## CoCrO₄ (cobalt chromate) in #63, neutral cobalt vacancy, Co-rich chemical potentials
r2SCAN+U results
change in net magnetisation: 5 μ_B

## breyite (calcium metasilicate) in #2, lithium replacing calcium, Wyckoff position 2i (0.41, 0.77, 0.35)
r2SCAN with HSE06 band edges results
free-to-bound emission linewidth at room temperature (electron capture in charge state 0): 0.79 eV

## baddeleyite (zirconia), defect pair of carbon replacing oxygen and the oxygen vacancy
PBE0 results
binding energy (energy cost of separating the pair) for C_O[−2] + V_O[+2] → (C_O-V_O)[0]: 1.67 eV
binding energy (energy cost of separating the pair) for C_O[−2] + V_O[+1] → (C_O-V_O)[−1]: 0.95 eV
binding energy (energy cost of separating the pair) for C_O[−2] + V_O[0] → (C_O-V_O)[−2]: 0.26 eV

## In₄PdRh₃(0001) slab in #166, outermost layer Pd, subsurface In and, on the other side, outermost layer In, subsurface Rh and In
r2SCAN results
avg. surface energy γ_s: 1.18 J/m2
mean tensile surface stress averaged over in-plane directions: 2.5 N/m

## SnBeAg₂Te₄(001) slab in #121, outermost layer a half-occupied layer of Ag, subsurface 2 Te
r2SCAN+rVV10 results
surface formation energy: 0.4 J/m2

## CdCo₃N(111) slab in #221, outermost layer a half-occupied layer of N, subsurface Co₃Cd
r2SCAN results
surface formation energy: 1.5 J/m2

## Zn3BeSe4 in I-42m, interstitial Zn, in the growth that favours it most
r2SCAN with HSE06 band edges results
defect formation energy ΔH_D,q (q = +2, E_F = E_V): -0.55 eV
defect formation energy ΔH_D,q (q = +1, E_F = E_V): 1.46 eV
defect formation energy ΔH_D,q (q = 0, E_F = E_V): 3.53 eV
defect formation energy ΔH_D,q (q = -1, E_F = E_V): 6.66 eV
defect formation energy ΔH_D,q (q = -2, E_F = E_V): 9.73 eV
defect formation energy ΔH_D,q (q = -3, E_F = E_V): 13.14 eV

## θ-alumina, defect pair of silicon replacing aluminum and the aluminum vacancy
HSE06 results
remark: the host may rearrange around Si_Al–v_Al(0); another spin is within 0.1 eV
net spin magnetic moment m_s at defect charge 0: 2 μ_B

## PdBi₂CaO₆(10-14) slab in #146, outermost layer O, subsurface O, O and 2 Bi, from the bulk band edges
r2SCAN results
EA: 4.6 eV

## Sr₂BaAs₂ in #164, interstitial arsenic, optimal growth conditions for forming the defect
r2SCAN+rVV10 with HSE06 band edges results
defect formation energy E^f for a mid-gap Fermi level: 2.28 eV

## GaInCuAgTe₄ in #82, strontium replacing silver
HSE06 results
transition level ε(+1/0) measured from the VBM: 1.10 eV
transition level ε(+1/0) measured down from the CBM: 0.00 eV

## HgZnTe (Hg fraction 0.371) in #216, disordered solid solution
r2SCAN+rVV10 results
heat of mixing: 8.5 meV atom⁻¹
interaction parameter Ω: 0.073 eV per shared site
ρ_calc: 6.65 g/cc
volume expansion relative to Vegard's rule: -0.4 %

## MnRb₂S₂ in #72, neutral manganese vacancy, Mn-rich chemical potentials
r2SCAN+rVV10 results
E_f (unrelaxed): 4.28 eV
change in net magnetisation: 3 μ_B

## MgGe₂O₅ in #2, aluminum replacing germanium, Wyckoff site 1b, x = 0, y = 0, z = 0.5
r2SCAN with HSE06 band edges results
remark: further charges may be stable
transition level ε(0/−1) measured from the VBM: 1.64 eV
transition level ε(0/−1) measured down from the CBM: 3.02 eV

## Ca₂Al₂O₅ (dicalcium aluminate) in #69, antisite calcium on the aluminum sublattice, 8g site at (0.32, 0, 0)
r2SCAN with HSE06 band edges results
remark: further charges may be stable
zero-phonon energy for electron capture at a centre of charge 0: 3.85 eV
reorganisation energy λ for electron capture by a centre of charge 0: 1.51 eV
mean phonon energy ħω for electron capture at q = 0: 66 meV
lower bound on the HR factor for electron capture at charge 0: 22.7
classical electron capture barrier ΔE_b (initial charge 0): 0.91 eV
peak photon energy emitted if electron capture by the 0 charge state is radiative: 2.34 eV

## Mg₂SrN₂ in #164, interstitial magnesium, optimal growth conditions for forming the defect
r2SCAN with HSE06 band edges results
remark: further charges may be stable
defect formation energy E^f for a mid-gap Fermi level: 2.15 eV